carbon impurity at the CSL Σ5 (310)[001] symmetric tilt boundary in fcc iridium, one solute atom per 0.94 nm²
functional: DFT (PBEsol)
remark: the same calculation in r2SCAN missed its lab check
energy change on moving the solute from an interstitial site in bulk Ir to the most stable segregation site: -1.85 eV